Computed values

| compound | space group | case | method | remark | result |
|---|---|---|---|---|---|
| Hg2ZnS3 | Cmc21 | - | HISS | - | calculated smallest direct gap 1.691 eV |
| MgLu2Ge2 | #127 | (100) slab, film thickness 7.1 Å | optB88-vdW | doubtful: it includes the strain energy of another functional's geometry | surface energy 1.45 J/m² |
| Sr2TiRuO6 | #225 | Ba_Sr, 1 of 8 replaced | HSE06 hybrid DFT | doubtful | density of states within about 0.4 eV of the Fermi level 0.040 states/eV per atom |
| Hf3ZrRh2 | #99 | W_Zr, 1 of 4 replaced | DFT-LDA | doubtful: it includes the strain energy of another functional's geometry | substitution energy 1.09 eV |
| MgPd2Ga | Fm-3m | Al substituting for Mg, 1 in 8 | SevenNet-0 (machine-learned potential) | - | substitution energy -0.30 eV |
| TiMo | Pmmn | (010) surface, 4.4 Å film | r2SCAN meta-GGA | - | calculated band gap 0.00 eV |
| SrPb2I6 | #12 | - | HSE06 hybrid DFT | - | electron effective mass 0.38 electron masses |
| Rb2IrO2F4 | C2/m | (110) surface, 10.3 Å film | HSE06 hybrid DFT | doubtful: the cells may be in different spin or electronic states, so their differences needn't come from the stated change | calculated band gap 1.80 eV |
| Bi2Te3-type diindium tritelluride | - | - | HSE06+D3(BJ) | - | density of states within about 0.4 eV of the Fermi level 0.193 states/eV per atom |
| V2Si2O7 | Fd-3m | N substituting for O (next to 2 Si), 1 in 28 | r2SCAN meta-GGA | - | calculated widest gap near the Fermi level 0.755 eV; calculated gap between filled and empty levels 0.755 eV |
| Co3Cu | - | (11-20)-oriented film, ≈7-Å-thick layer, film plane {110} in the underlying cubic frame | r2SCAN meta-GGA | - | magnetic moment 1.38 μB per atom |
| BeAg2Cl4 | #121 | - | GFN1-xTB (tight binding) | - | electron effective mass 0.75 electron masses |
| Fr5Br2I3 | #12 | - | DFT (PBEsol) | - | calculated band gap 3.49 eV |
| ThCuPO | #129 | (101) slab, film thickness 10.5 Å | r2SCAN meta-GGA | - | mean distance to the nearest neighbour 2.326 Å; distance between the film's outermost nuclei 9.721 Å; shortest distance between two atoms 2.279 Å |
| TaNb2W2Mo | #65 | (010) slab, film thickness 11.4 Å | r2SCAN meta-GGA | - | density of states within about 0.2 eV of the Fermi level 0.782 states/eV per atom |
| VSn2 | - | (0001)-oriented film, ca. 7 Å thick, outermost tin exchanged for aluminum | PBEsol+DMFT | - | largest lasting moment of a d shell in the paramagnet 3.138 μB; largest instantaneous moment of a d shell 3.398 μB |